Simulation summary

slab model of the tetragonal HfO2 (112) surface (P42/nmc, free-standing, 8 cation layers), indexed on a 3.6 × 3.6 × 5.2 Å cell, with 1 × (O added as a peroxide) on each face per 36 Å² cell by r²SCAN+rVV10 (remark: not checked against measurements) => deviation of the cation interplanar spacing d_7,8 from its bulk value (planes indexed from the higher-vacuum-level surface) -15.8 %
M-phase (P21/c) Hf0.5Zr0.5O2 (-111) film with 8 layers of metal ions and vacuum on both sides, Hf and Zr in alternate planes, with 4 H2O taken up on each face per 44 Å² cell by r²SCAN+rVV10 (remark: not checked against measurements; some molecules are loosely bound and turn easily; sensitive to the arrangement of H) => deviation of the cation interplanar spacing d_7,8 from its bulk value (planes indexed from the higher-vacuum-level surface) -0.2 %
polar o-phase (Pca21) ZrO2 (110) film with 8 layers of metal ions and vacuum on both sides, polar axis c, at -3% biaxial strain, bare by r²SCAN+rVV10 (remark: this method missed its lab check; it may have no barrier to the lower form; only metastable) => deviation of the cation interplanar spacing d_7,8 from its bulk value (planes indexed from the higher-vacuum-level surface) -13.5 %